First-principles data

Task: estimate the r²SCAN+U result for monoclinic Pb2Ni(PO4)2 [P2_1/c].
Answer: hole eff. mass (18° from ab-plane normal) 8.6 m0, hole effective mass along [010] 13 m0 and hole effective mass at 18 degrees from the crystallographic a direction 16 m0

Q: What does r²SCAN+U give for Bi2MnScO6 [C2/c]?
A: The hole effective mass along a direction 14° from [101] is 5.8 m0, the hole effective mass along [010] is 8.8 m0 and the hole effective mass along a direction 15° from [10−1] is 9.9 m0.

Task: estimate the r²SCAN+rVV10 result for CaAl2Si2-type BaCd2As2.
Answer: m_h (∥ ab) 0.29 m0 and hole effective mass along the c axis 0.61 m0

Q: What does r²SCAN+U+rVV10 give for triclinic FeIBr [P-1]?
A: The hole effective mass at 6 degrees from the crystallographic a direction is 0.54 m0 and the hole effective mass m_h* at 19° from [001] is 2.4 m0.

Q: What does r²SCAN+rVV10 give for monoclinic RhSeF [C2/m]?
A: The hole effective mass along [010] is 2.3 m0, the hole effective mass along [100] is 3.4 m0 and the effective mass of holes along c* is 6.1 m0.

Task: estimate the r²SCAN+rVV10 result for I-Cu2WS4 [I-42m].
Answer: m_h (∥ ab) 1.1 m0 and hole effective mass along the c axis 1.7 m0

Task: estimate the r²SCAN+U result for CuCrO2 [C2/m].
Answer: hole effective mass along [010] 2.1 m0, hole effective mass at 6 degrees from the crystallographic a direction 2.7 m0 and hole eff. mass (6° from ab-plane normal) 16 m0

Task: estimate the r²SCAN+rVV10 result for C5H16NO5P [P-1].
Answer: hole effective mass along a direction 3° from [1−10] 8.2 m0

Task: estimate the DFT (r2SCAN) result for monoclinic BiGa2BO6 [C2/c].
Answer: hole eff. mass (13° from ab-plane normal) 1.9 m0, hole effective mass along [010] 2.3 m0 and hole effective mass at 13 degrees from the crystallographic a direction 10 m0

Q: What does DFT (r2SCAN) give for hexagonal NaBrF2 [P6_3/mmc]?
A: The m_h (∥ ab) is 1.9 m0 and the hole effective mass along the c axis is 14 m0.

Task: estimate the DFT (r2SCAN) result for monoclinic KPb2P5O15 [Pc].
Answer: hole effective mass at 12° from the normal to the bc plane 2.1 m0, hole effective mass m_h* at 12° from [001] 3.4 m0 and hole effective mass along [010] 34 m0

Q: What does r²SCAN+rVV10 give for triclinic C14H30N2O14 [P-1]?
A: The hole effective mass along [100] is 1.5 m0.